{"formula": "α-quartz SiO2", "case": "complex of a boron substitutional on silicon and a carbon substitutional on oxygen (B_Si–C_O), 0 charge state, S = 1/2, symmetry close to C1", "xc": "r²SCAN on HSE06 geometries", "net spin on all the B atoms [electrons]": 0.01, "net spin on all the C atoms [electrons]": 0.74, "net spin on all the O atoms [electrons]": 0.21, "net spin on all the Si atoms [electrons]": 0.04}